First-principles data

wurtzite-type AlN with calcium substituted on 4.17% and hafnium on 4.17% of the cation sites, zero pressure, one Al44Ca2Hf2N48 SQS, single-domain state by PBEsol (remark: not checked against measurements) => elastic constant C11 341 GPa, elastic constant C12 137 GPa, elastic constant C13 114 GPa, elastic constant C33 300 GPa, elastic constant C44 102 GPa
Ni at the Σ5 (310)[001] symmetric tilt grain boundary in fcc Cu, substituting for Cu, 2.47 solute atoms per nm² by r2SCAN + Landauer transport (remark: this method missed its lab check on pure metals' clean boundaries; the solute hardly binds there; the solute's site lies off the boundary plane) => specific resistance added to the clean boundary's 0.040 fΩ m², specific resistance 0.193 fΩ m², mean electron reflection probability 18.1 %, Landauer conductance per area 0.9368 ×10¹⁵ S/m²
α-Al2O3 (R-3c), interstitial O next to interstitial O, charge -1, spin 1/2, about C1 symmetry, nucleus: O with 1 O at 1.40 Å and 3 Al at 1.81 to 2.24 Å, part of the defect, 2.28 Å from the atom with the most spin by PBEsol on HSE06 geometries (remark: this charge is never the stable one) => isotropic ¹⁷O hyperfine coupling a 10.0 MHz, axial ¹⁷O hyperfine coupling b (A∥ = a + 2b) -0.96 MHz, quadrupole coupling eQVzz/h of ¹⁷O -16.9 MHz, net spin on the atom (in its Voronoi cell) 0.003 electrons
neutral Cr atom interacting with a neutral Rh atom in vacuum, ΔE = E_pair − ΣE_atom, lowest electronic state identified by scalar-relativistic LDA (remark: not checked against measurements) => interaction energy (1.2 Å apart) 32.67 eV, interaction energy (1.3 Å apart) 16.86 eV, interaction energy (1.4 Å apart) 7.523 eV, interaction energy (1.5 Å apart) 2.165 eV, interaction energy (1.6 Å apart) -0.857 eV, interaction energy (1.8 Å apart) -3.551 eV